Computed values

formula	space group	case	functional	remark	result
amorphous oxide with a metal composition of In:Ga:Zn = 2:3:1	-	H atom (neighbours Ga at 1.59 Å (which has 3 O), In at 2.16 Å (5 O); nearest O at 2.45 and 2.60 Å) at interstitial H (charge -1; as H on metal; nearest metals Ga at 1.6 Å, In at 2.2 Å, Ga at 3.0 Å, Zn at 3.0 Å and Ga at 3.3 Å)	HSE06 on r2SCAN geometries	such values missed their lab check, which had only other elements; a learned potential made the glass; usually not the lowest form at this charge; includes a lasting rearrangement of the glass	²H quadrupole coupling constant C_Q 0.083 MHz; η$_{Q}$ 0.08
tetragonal Os$_{2}$Al$_{3}$	I4/mmm	$\mathrm{Al_{i}}$ center, two Al atoms sharing one Al site, pair axis roughly ∥ ⟨010⟩	PBEsol + dilute-defect thermodynamics with r2SCAN vibrations	not checked against measurements; uses lower magnetic states in which it wasn't relaxed	log₁₀ of the thermal-equilibrium defect concentration per lattice site at 400 °C at exact stoichiometry -36.8; log10 of the equilibrium defect site fraction (per lattice site) at 400 °C, 0.2 at.% Al excess -33.5; log10 of the equilibrium defect site fraction (per lattice site) at 400 °C, 0.2 at.% Os excess -40.1
a-HfO$_{2}$ with OH coverage of 6.7 nm⁻²	-	S atom (bonded to H and C, and to Hf of the surface) of intact adsorbed PhSH, surface coverage 0.84 nm⁻²	PBEsol ΔSCF on r2SCAN+rVV10 geometries	its lab check passed, but had no case like this; one small patch, and a learned potential made the glass	BE(S 2p3/2) relative to E$_{vac}$ of the surface prior to adsorption (single-line experimental calibration) 168.64 eV
WSi2	I4/mmm	C11b structure, in shear on (001) along [110], other stresses relaxed	r²SCAN	-	lowest vibrational frequency of a small supercell strained 24.5% in shear (rigid translations removed, imaginary shown as negative) -0.47 THz
one Sb atom on free-standing nanoporous graphene with a pore made by removing one carbon hexagon, its 6 rim atoms replaced by N	-	-	HSE06+rVV10 on r2SCAN+rVV10 geometries	the same calculation in r2SCAN+rVV10 missed its lab check	binding strength at the deepest site, measured from the isolated atom (positive if bound) 3.62 eV; energy at the most stable site relative to an adatom on the pristine sheet -3.43 eV
gaseous SiF2ClBr	-	name: bromochlorodifluorosilane	CCSD(T)//ωB97X-D3(BJ)	-	IE_v 11.83 eV; IE_ad 11.39 eV
bare Cu(111) substrate	-	ordered monolayer of the alkyne C10H18 (R-C≡CH → RCC* + ½ H2, R = octyl), 4.55 molecules per square nanometre, with 1 in the computational cell	optB88-vdW on rev-vdW-DF2 geometries	not checked against measurements; noisy by about 0.05 eV	Φ$_{bare}$ 5.09 eV
tetragonal CuAl$_{2}$	I4/mcm	$\mathrm{Sn_{Cu}}$ center	PBEsol on r2SCAN geometries	not checked against measurements	E$_{sol}$(Sn), μ_Sn = E$_{bulk}$(Sn), μ_Cu = E$_{bulk}$(Cu) 2.01 eV
polar o-HfO$_{2}$ co-doped on the cation sublattice with Gd (12.5%) and Nb (12.5%)	-	stress-free cell, one SQS of composition Hf$_{24}$Gd$_{4}$Nb$_{4}$O$_{64}$, uniform +P to -P reversal, polar ↔ spacer layers	r2SCAN+rVV10	-	mean anion–cation relative displacement 0.566 Å; effective charge per anion over the polarization reversal path -1.96 e
anatase TiO$_{2}$:Be,Ta (1 Be and 2 Ta at Ti sites, 16-formula-unit cell)	-	most favorable arrangement found, P1 symmetry, no external stress, a ≤ b in the ideal anatase frame	PBEsol	not checked against measurements	a 3.793 Å; b-axis length 3.794 Å; c-axis lattice constant 9.550 Å; cell volume divided by the number of formula units 34.36 Å^3; greatest deviation of any interaxial angle from 90° 0.2 °
α-cristobalite SiO2(101) with 4.9 Si-H per nm²	-	reaction HfCl4 → HfCl3* + Cl* (opening one of the surface's Si-O bonds), 1.63 nm² cell	rev-vdW-DF2//r2SCAN+rVV10	r2SCAN+rVV10 missed its lab check on barriers	barrier height measured from the adsorbed state 1.51 eV; TS energy relative to separated reactants 1.17 eV
reaction Ru(EtCp)(dmpd)* → Ru(dmpd)* + (EtCp)* on Ru(0001) precovered with 3.8 NH per nm²	-	1.59 nm² cell, dmpd: 2,4-dimethylpentadienyl	RPBE//rev-vdW-DF2	the saddle is mainly another motion than the bond's breaking; the reactant is unbound in this method, so this means little	E$_{a}$ from the adsorbed reactant 1.31 eV
aqueous oxidation of the Si-Si bond of SiH2(OH)-SiH2PH2 (a cluster model of phosphorus-doped silicon) by peracetic acid	-	stepwise oxidative pathway, 1 M etchant, 3 added explicit waters	ωB97M-V/SMD//B3LYP-D4	this method missed its lab check; in ωB97M-V/SMD it lies below a neighboring minimum, so is no barrier from that side	G(TS1) − ΣG(isolated reactants) at 25 °C (Si–O bond formation and 2 H transfers) 72.2 kJ/mol
aqueous etching reaction in which HF acts with HCl to split the Si–N bond of SiF$_{3}$-NHSiH$_{3}$ (a model cluster for Si3N4)	-	3 additional explicit water molecules, 1 M preassociated etchant, associative pathway	ωB97M-V/SMD//B3LYP-D4	this method missed its lab check; ωB97M-V's Si-N barriers are far below those from measured etch rates	gas-phase electronic contribution to ΔG‡ at 25 °C 63.7 kJ/mol; continuum solvation contribution to the Gibbs energy of activation at 25 °C 3.4 kJ/mol; zero-point energy contribution to the Gibbs free energy of activation at 25 °C -5.7 kJ/mol; thermal enthalpy term ΔH‡_therm of the Gibbs energy of activation at 25 °C 0.1 kJ/mol; entropic barrier −TΔS‡ at 25 °C 0.1 kJ/mol
wet chemical oxidation of the Ge-Si bond in SiGe (cluster model Ge(SiH$_{3}$)(OH)$_{2}$-SiH$_{3}$) by aqueous H$_{2}$O$_{2}$	-	stepwise oxidative pathway, 1 M etchant, 4 added explicit waters	ωB97M-V/SMD//B3LYP-D4	this method missed its lab check; ωB97M-V's barriers for Ge and SiGe are far above those from measured etch rates	gas-phase electronic contribution to ΔG‡ at 25 °C 19.6 kJ/mol; continuum solvation contribution to the Gibbs energy of activation at 25 °C 17.1 kJ/mol; zero-point energy contribution to the Gibbs free energy of activation at 25 °C 2.4 kJ/mol; thermal enthalpy term ΔH‡_therm of the Gibbs energy of activation at 25 °C -0.4 kJ/mol; entropic barrier −TΔS‡ at 25 °C 54.0 kJ/mol
single gas-phase pair of neutral Ti and Sb atoms	-	lowest-lying electronic state obtained	scalar-relativistic r2SCAN	-	HOMO level at 0.25 Å separation -3.90 eV; HOMO level at 0.3 Å separation -4.92 eV; HOMO level at 0.35 Å separation -5.43 eV; HOMO level at 0.4 Å separation -5.10 eV; HOMO level at 0.45 Å separation -4.91 eV; HOMO level at 0.5 Å separation -4.72 eV
amorphous In-Ga-O with In:Ga = 3:1	-	O atom (bonded to 4 In; 3.84 Å from the defect) at an O vacancy holding two H (charge +2; as one H on metal and a hydroxyl; the missing O was bonded to 3 In; nearest metals In at 1.8 Å, In at 2.2 Å, In at 2.3 Å, In at 3.7 Å and In at 3.7 Å)	r²SCAN	not checked against measurements; a learned potential made the glass; without the cell's charged background, about 0.2 eV higher per unit of positive charge; with the core hole its sign may differ	O 1s binding energy shift in the initial-state approximation, relative to the O mean in the pristine film 0.39 eV; initial-state contribution to the O 1s binding energy shift, referenced to the same atom with no defect present 0.27 eV
monoclinic InGaZnO$_{4}$	P2/m	$\mathrm{V_{In}}$-$\mathrm{V_{O}}$ pair, Ga and Zn ordered in rows, charge -1, on the O site with 1 Zn at 1.98 Å and 3 In at 2.15 to 2.17 Å and the In site with 6 O at 2.15 to 2.21 Å, atom: In with 5 O at 2.08 to 2.23 Å, 2.4 Å from the defect	PBEsol ΔSCF on r2SCAN geometries	such values missed their lab check, which had only other elements	In 3d binding energy shift with respect to the corresponding site in the pristine bulk 0.09 eV; ΔE$_{B}$(In 3d) relative to the perfect-crystal In site average 0.07 eV
AlCl3 on amorphous Al2O3 with 7.2 OH/nm²	-	associative (non-dissociative) adsorption at 0.90 nm⁻²	HSE06-D3//r2SCAN+rVV10	not checked against measurements; one small patch, and a learned potential made the glass; counts from the monomer, though the vapour can be largely dimers; the surface is metastable, as it has a lower form; a bond of the surface opens	E$_{ads}$ (negative for stable adsorption) -2.86 eV
hydroxylated m-ZrO$_{2}$($\bar{1}$11) with 4.5 bridging OH/nm²	-	band of the bend of OH bonded to two Zr (the lower in wavenumber of 2 such; 2 modes per cell) at the reacting site after the step O-H* + HfCl4 → O-HfCl3* + HCl, 1.3 nm² surface cell	PBEsol	not checked against measurements; the product may have lower forms; rough, from few k-points	IR band intensity per simulation cell (sum over both field directions parallel to the surface) 630 km/mol
gaseous SnH3	-	name: tin trihydride	ωB97X-D3(BJ)	-	tin–hydrogen distance (centre to ligand) 1.709 Å; H-Sn-H bond angle (min.) 109 °; θ$_{max}$(H–Sn–H) 110 °
single gas-phase pair of neutral Al and Te atoms	-	lowest-energy electronic solution found, vs. two non-interacting atoms	scalar-relativistic PBE0	not checked against measurements	interatomic potential at 0.2 Å 11785.0 eV; interatomic potential at 0.25 Å 7272.7 eV; interatomic potential at 0.3 Å 4847.5 eV; interatomic potential at 0.35 Å 3371.8 eV; interatomic potential at 0.4 Å 2380.8 eV; interatomic potential at 0.45 Å 1722.0 eV
4H-SiC	-	$\mathrm{Fe_{C}}$ center, 4H phase, k site of the C sublattice, charge state 0, Fe relaxed off-center as in a vacancy–interstitial complex, averaged over crystal directions	HSE06 (partly with r2SCAN force constants) + T-matrix and Boltzmann transport	the same calculation in r2SCAN missed its lab check; rough, as it's largely extrapolated to long waves; from a small supercell, whose images affect the defect strongly	lattice thermal conductivity κ$_{L}$ (300 K, 1e21 defects/cm³) 64.9 W/m-K
Al(C$_{2}$H$_{5}$)$_{2}$* → Al(C$_{2}$H$_{5}$)* + C$_{2}$H$_{5}$* on Al-terminated RuAl(100)	-	-	r2SCAN+rVV10//rev-vdW-DF2	this method puts whole depositions too far uphill	ΔE$_{rxn}$ (species adsorbed separately) 0.53 eV
bare hexagonal La2O3(0001)	-	reaction Hf(NMe2)4 → Hf(NMe2)3* + NMe2* (dissociative adsorption), 1.20 nm² supercell	HSE06-D3(BJ)//r2SCAN+rVV10	r2SCAN+rVV10 missed its lab check on barriers; the saddle may be that of another motion	ΔE‡ (from the adsorbed state) 1.01 eV; transition state energy with respect to the isolated reactants -2.07 eV; backward reaction barrier 0.05 eV; effective energy barrier (largest climb from any state to any later state on the path) 1.01 eV
free-standing wurtzite (P6_3mc) AlN(0001) slab with 3 cation layers	-	2×2 supercell, 3 OH⁻ adsorbed on the positive surface and as many H⁺ on the negative surface per 33 Å² cell	r2SCAN+rVV10	not checked against measurements	relative change in interlayer spacing from the bulk value for cation layers 1 and 2 (layer 1 at the positive face of the polarisation) 8.6 %; relative change in interlayer spacing from the bulk value for cation layers 2 and 3 (layer 1 at the positive face of the polarisation) 0.2 %
the reaction CN* → C* + N* on Rh(111) precovered with 4.0 C per nm²	-	1.01 nm² cell	rev-vdW-DF2	-	stretched C-N bond length in the TS geometry (bond breaking) 1.86 Å; ν$_{imag}$ of the transition state (magnitude, slab frozen) 323 cm^-1; transition-state net Bader charge of the adsorbate -0.81 e; ZPE correction to the forward barrier -0.05 eV
conversion of adsorbed CH$_{3}$CN and adsorbed oxygen into adsorbed CH$_{2}$CN and adsorbed OH on Co(0001)	-	-	harmonic transition-state theory on optB88-vdW//rev-vdW-DF2	the same calculation in rev-vdW-DF2 missed its lab check on barriers	log10 of the forward rate constant in site⁻¹ s⁻¹ at 200 °C and unit coverages -0.5; log10 of the forward rate constant in site⁻¹ s⁻¹ at 300 °C and unit coverages 1.9; log10 of the forward rate constant in site⁻¹ s⁻¹ at 400 °C and unit coverages 3.5; log10(k$_{rev}$/s⁻¹) at 300 °C, per site at unit coverages 7.6
amorphous oxide with a metal composition of In:Ga:Zn = 2:1:1	-	Zn atom (bonded to 4 O and 1 H; to 4 O without the defect; 1.85 Å from the defect) at an O vacancy holding two H (charge +2; as one H on metal and a hydroxyl; the missing O was bonded to 1 In, 1 Ga and 1 Zn; nearest metals Ga at 1.8 Å, Zn at 2.1 Å, In at 2.1 Å, Ga at 3.0 Å and Zn at 3.6 Å)	HSE06 on r2SCAN geometries	such values missed their lab check; a learned potential made the glass; includes a lasting rearrangement of the glass	C_Q (e²qQ/h) of ⁶⁷Zn 37.3 MHz
conversion of adsorbed CH$_{3}$C(O)CHC(CH$_{2}$)O and adsorbed oxygen into adsorbed CH$_{2}$C(O)CHC(CH$_{2}$)O and adsorbed OH on Pt(111)	-	-	r2SCAN+rVV10//rev-vdW-DF2	not checked against measurements	ΔE$_{rxn}$ (species adsorbed separately) -0.12 eV
gaseous AlH(NMe2)2⁻	-	doublet, anion of: bis(dimethylamido)hydridoaluminium	ωB97X-D3(BJ)	the ion is at best metastable	aluminum–hydrogen distance (centre to ligand) 1.642 Å; aluminum–nitrogen distance (centre to ligand) 1.854 Å; smallest H–Al–N valence angle 106 °; largest hydrogen–aluminum–nitrogen bond angle 116 °; nitrogen–aluminum–nitrogen angle 106 °
gas-phase reaction Si3H8 → Si2H6 + SiH2	-	-	transition-state theory on PBE0-D3(BJ)//ωB97M-V with Lindemann falloff	the same calculation in ωB97M-V missed its lab check on main-group rates; the saddle lies below the separated products	log10 of the upper-bound first-order rate constant (s⁻¹) at 300 °C under 100 Pa of N$_{2}$ -5.7